Computed values

compound, space group, case, measured, method, remark, result
Ga4Al6P5Sb5, Cm, "As substituting for P (site 4 of 5), 20% As", -, HSE06, -, theoretical largest energy gap near the Fermi level 0.627 eV; theoretical energy separation between the highest filled and lowest empty states 0.627 eV
Ag2In3, C2/m, "(100) surface, 4.5 Å film", -, r2SCAN, -, theoretical band gap 0.00 eV
tetragonal Ru4AuAl5(110), P4/mmm, 8.6 Å slab, -, MS-B86bl, -, DOS within ~0.2 eV of E_F 0.610 states/eV per atom
rhombohedral LaNiCu2, R3m, "neutral V_Cu (6-fold site), simulation box of 32 atoms", -, vdW-DF-C09, -, DOS within ~0.4 eV of E_F 0.625 states/eV per atom
Pb3SnS4, P-1, -, -, HSE06, -, lattice parameter along the a axis 4.194 angstrom; cell length b 7.263 angstrom; lattice constant c 7.267 angstrom
rhombohedral ordered Mg0.4Cd0.6S0.6Se0.4, R3m, -, -, r2SCAN+D4, -, average volume per atom 25.4 A^3/atom
orthorhombic Ba2Se3, Cmc2_1, "Ca_Ba, substituted fraction x = 1/12", -, HSE06, -, substitutional energy 0.60 eV
hexagonal Ag2Al, P-62m, "neutral V_Al (site 1 of 2), 27-atom supercell, Al-rich conditions", -, HSE06, doubtful: it includes the strain energy of another functional's geometry, formation energy E_f 0.30 eV
antiperovskite Sc3InN, Pm-3m, "Be_In, substituted fraction x = 1/8", -, r2SCAN, -, lattice parameter along the a axis 4.450 angstrom; mean distance between the dopant and its 12 nearest neighbours 3.090 angstrom; per-atom volume change ΔV/V_0 -0.918 %
trigonal Ti2Co2NiSi4(11-20), P-3m1, 3.8 Å slab, -, r2SCAN, -, surface energy 1.86 J m-2
hexagonal Y3NiAl3Ge2(10-10), P-62m, 11.9 Å slab, -, HSE06, -, DOS within ~0.2 eV of E_F 0.203 states/eV per atom
elpasolite Rb2NaTiF6, -, -, a = 8.53 Å (cubic elpasolite), r2SCAN, -, lattice parameter along the a axis 8.491 angstrom
monoclinic Au7AgIn2Sb2, C2/m, "P_Sb, substituted fraction x = 1/4", -, PET-OMat-S (machine-learned potential), -, substitutional energy 0.95 eV
hexagonal PdAu6Sn, P-6m2, -, -, r2SCAN, -, lattice parameter along the a axis 5.821 angstrom; lattice constant c 4.845 angstrom
tetragonal CsNi2F6, I4_1/amd, "neutral V_F, simulation box of 36 atoms", -, HSE06, -, electron spin polarization in an energy window around E_F 99.98 %; net spin magnetic moment per cell 13 μ_B
triclinic Sn6Te7S2, P1, -, -, PET-OMAD-S (machine-learned potential), doubtful: it includes the strain energy of another functional's geometry, formation enthalpy -0.24 eV/atom